HSE06 run on AgBi₂NbTe₂O₁₀ (space group P1̄, no. 2) finished: net magnetization = 0.00 μB/atom
HSE06 run on AgCdAsS₃ (space group P4₃22, no. 95) finished: net magnetization = 0.00 μB/atom